| compound | system | functional | remark | activation barrier relative to the adsorbed reactant [eV] |
|---|---|---|---|---|
| reaction Ru(acac)2(CO)2* → Ru(acac)(CO)2* + acac* on Ru(0001) precovered with 1.9 acac per nm² | 1.59 nm² cell, acac: acetylacetonate | rev-vdW-DF2 | this method missed its lab check on clean surfaces' barriers; a lower path may have been missed; DFT didn't follow the whole path | 0.93 |